Simulation summary

Compound & Space group & Functional & Density of states within about 0.4 eV of the Fermi energy [states/eV per atom] \\
\hline
rhombohedral WSiC₂ & R3m & DFT-PBE & 0.414 \\